At the r2SCAN+rVV10 with HSE06 band edges level, nickel on the gallium site in GaAlSb₂ in P4̄m2 (an ordered alloy) (remark: spin-orbit coupling matters here, and is left out; less sure for a partly filled d or f shell; a charge may not be stable; this method missed its lab check) shows a double acceptor level (-/2-) above Ev of 1.01 eV and a double acceptor level (-/2-) below Ec of 0.08 eV.
According to r2SCAN, an extra yttrium atom in fluorosilicate glass (SiOF) with F content of 7% (mean over cells' lowest sites) (remark: not checked against measurements; the glass is a bond-switching model) has a transition level (3+/+) above Ev of 2.16 eV.
According to r2SCAN, a pair made of carbon on the boron site and magnesium on the boron site in c-BN (in its lowest form at each charge) (remark: not checked against measurements) has a transition level (0/2-) above Ev of 4.91 eV, a pressure coefficient of ε(0/-2) − EV of 17 meV/GPa and a pressure coefficient of the depth of the (0/-2) charge transition level below the conduction band edge of -14 meV/GPa.
According to HSE06, carbon on the silicon site in zircon-type ZrSiO₄ (remark: the host's gap may be too narrow) has a donor level (+/0) above Ev of 1.32 eV and a donor level (+/0) below Ec of 5.14 eV.
According to r2SCAN, a pair made of scandium on the gallium site and interstitial nitrogen in wurtzite GaN (net spin 2 μB at charge +1 and 1 μB at charge 0) (remark: this method missed its lab check) has a donor level (+/0) above Ev of 0.88 eV and a donor level (+/0) below Ec of 1.48 eV.
According to r2SCAN with HSE06 band edges + a polaron self-interaction correction, lithium on the zinc site in inverse spinel Zn₂SnO₄ in P4₁22 (on the 4a site with 6 O neighbours at a mean 2.12 Å) (remark: may be too deep; the host's gap may be too narrow; the carriers probably lie mostly on the host's atoms; this method missed its lab check) has an acceptor level (0/-) above Ev of 0.87 eV and an acceptor level (0/-) below Ec of 2.40 eV.
At the r2SCAN+rVV10 with HSE06 band edges level, tantalum on the antimony site in orthorhombic Sb₂S₃ (on the 4c site with 5 S neighbours at a mean 2.70 Å) (remark: a lower state may be missing; spin-orbit coupling matters here, and is left out; less sure for a partly filled d or f shell; a charge may not be stable) shows a double acceptor level (-/2-) above Ev of 1.67 eV and a double acceptor level (-/2-) below Ec of 0.15 eV.
According to DD-RSH-CAM, strontium on the tungsten site in WO₃ in P2₁/c has a transition level (2-/4-) above Ev of 2.59 eV and a transition level (2-/4-) below Ec of 1.27 eV.